grain boundary diffusion of Sb along the Σ5 (310)[001] symmetric tilt grain boundary in fcc Rh / GGA-PBEsol (remark: the same calculation in r2SCAN missed its lab check) / migration barrier of the pair of substitutional Sb and a vacancy on Rh sites (along [001]): 1.44 eV / migration barrier of the pair of substitutional Sb and a vacancy on Rh sites (along [1-30]): 1.46 eV / migration barrier of the Sb interstitial or interstitialcy (along [1-30]): 0.69 eV